Computed values

GeO2 (amorphous), reaction Ge-O + HBr → Ge-Br + H-O of one molecule with one Ge-O bond, before reaction, molecule next to a 1.75 Å scissile bond chosen as representative, where the attacked germanium has 4 O ligands and the leaving oxygen binds 2 Ge at 135° to the bond | r2SCAN+rVV10 (remark: a learned potential made the glass) | d(Ge–O) between the attacked and leaving atoms 1.75 Å | separation between the Ge under attack and the incoming molecule's Br 4.58 Å | Br–H distance (Br from the molecule, H the transferred atom) 1.43 Å | leaving O–transferred H separation 5.02 Å